Simulation summary

DFT (r2SCAN) run on (100)-oriented Fe3Pt surface (space group Pm-3n, #223) finished: E_surf = 2.20 J m-2
DFT (r2SCAN) run on Pt2Sn3Sb (space group Pn-3m), (111) surface finished: E_surf = 0.43 J m-2
hybrid DFT (HSE06) run on Ba11Zr5Sb6O33 (space group R3m, #160) finished: theoretical smallest direct gap = 2.98 eV, theoretical fundamental gap including spin–orbit effects = 2.88 eV
DFT (r2SCAN) run on Ni3As2Se (space group P63/mmc, #194) finished: net magnetic moment μ = 0.00 μB per atom